PBEsol+D4 run on NpS (Fm-3m), (001) surface, 10.8 Å film finished: work function φ = 2.97 eV
DFT-r2SCAN run on K2PdTe2(100) slab (#71), 6.0 Å thick layer (remark: doubtful) finished: work function φ = 3.60 eV
GAM run on Zr4NiP (P4/mcc), (101) surface, 8.1 Å film finished: work function φ = 3.31 eV
BEEF-vdW run on BaIrRhSi2(100) slab (#119), 4.1 Å thick layer finished: work function φ = 4.63 eV
DFT-PBEsol run on Y3PdCu2(110) slab (#123), 9.7 Å thick layer finished: work function φ = 3.26 eV
rev-vdW-DF2 run on ScIrGa2(110) slab (#63), 11.5 Å thick layer finished: work function φ = 3.75 eV
DFT-PBEsol run on AuSn2(001) slab (#15), 6.4 Å thick layer finished: work function φ = 4.33 eV
r²SCAN+SOC run on NbAu2(10-10) slab (#191), 8.0 Å thick layer finished: work function φ = 5.28 eV
BLYP run on PtAg5, film with its surfaces parallel to the (10-10) planes, ~13 Å thick ({11-20} of the parent hexagonal lattice), outermost Ag replaced by Cu finished: work function φ = 4.09 eV
mBEEF run on Ti2Se(100) slab (#12), 13.7 Å thick layer finished: work function φ = 4.22 eV
DFT-HSE06 run on NbV4Mn5(101) slab (#123), 8.5 Å thick layer finished: work function φ = 3.95 eV
DFT-HSE06 run on CoPt2Ni(100) slab (#139), 9.4 Å thick layer (remark: doubtful: the cells may be in different spin or electronic states, so their differences needn't come from the stated change) finished: work function φ = 4.73 eV
BEEF-vdW run on Fe2CoB2(101) slab (#127), 3.8 Å thick layer finished: work function φ = 4.83 eV
r²SCAN+SOC run on SrPd2Sb(100) slab (#62), 7.8 Å thick layer finished: work function φ = 4.24 eV
DFT-r2SCAN run on MoAs2 (Cmc21), (110) surface, 9.3 Å film finished: work function φ = 4.93 eV
DFT (LDA) run on Cs2TaBr6(0001) slab (#164), 6.3 Å thick layer finished: work function φ = 3.74 eV